{"compound": "β-CsBiS2", "space_group": "P21/c", "method": "r2SCAN+rVV10", "hydrogenic donor binding energy [meV]": 77.4, "donor Bohr radius [Å]": 6.57, "static relative permittivity ε_r screening a point charge": 15.1}
{"compound": "BeGa2S4", "space_group": "I-4", "method": "DFT (PBEsol)", "hydrogenic donor binding energy [meV]": 75.0, "donor Bohr radius [Å]": 10.3, "static relative permittivity ε_r screening a point charge": 9.1}